{"formula": "MnFeP2S6", "case": "2D form", "xc": "r2SCAN", "net spin moment [Bohr magnetons per atom]": 0.90}